{"compound": "HfP₂S₆", "space_group": "Fdd2, #43", "method": "r2SCAN+rVV10", "elastic constant (C44) [GPa]": 8.0, "elastic constant (C55) [GPa]": 0.1, "elastic constant (C66) [GPa]": 10.3}
{"compound": "La2RuIr3Si4", "space_group": "P-4m2", "method": "r2SCAN meta-GGA", "elastic constant (C11) [GPa]": 253, "elastic constant (C12) [GPa]": 145, "elastic constant (C13) [GPa]": 124, "elastic constant (C33) [GPa]": 245, "elastic constant (C44) [GPa]": 68.9, "elastic constant (C66) [GPa]": 51.0}
{"compound": "Ca₄Mg₃Au", "space_group": "P4/mmm, #123", "method": "r2SCAN meta-GGA", "nearest neighbours (Ca–Au) [Å]": 3.14, "nearest neighbours (Ca–Mg) [Å]": 3.42}
{"compound": "AgGa₃", "space_group": "Pm3̄m, #221", "method": "r2SCAN meta-GGA", "energy of formation [eV/atom]": 0.14}
{"compound": "Ca₂PdSi₂", "space_group": "C2/m, #12", "method": "r2SCAN meta-GGA", "electrons per atom (filled shells, Pd 4d)": 9.4, "band centre from the Fermi level (filled shells, Pd 4d) [eV]": -3.42, "electrons per atom (filled shells, Si 3p)": 3.5, "band centre from the Fermi level (filled shells, Si 3p) [eV]": -2.37}
{"compound": "Y₄NiSeS₂", "space_group": "P2/m, #10", "method": "r2SCAN meta-GGA", "nearest neighbours (Y–Ni) [Å]": 2.72, "nearest neighbours (Y–S) [Å]": 2.75, "nearest neighbours (Y–Se) [Å]": 2.86}
{"compound": "EuNpO₄", "space_group": "R3̄m, #166", "system": "151Eu Mössbauer spectrum", "method": "r2SCAN meta-GGA", "isomer shift against EuF3 (Eu) [mm/s]": -0.5}
{"compound": "C₈H₁₂NNaO₁₀", "space_group": "P1̄, #2", "method": "r2SCAN+rVV10", "nearest neighbours (O–H) [Å]": 0.97, "nearest neighbours (C–H) [Å]": 1.08, "nearest neighbours (C–O) [Å]": 1.22, "nearest neighbours (O–N) [Å]": 1.22, "nearest neighbours (C–C) [Å]": 1.38, "nearest neighbours (Na–O) [Å]": 2.30}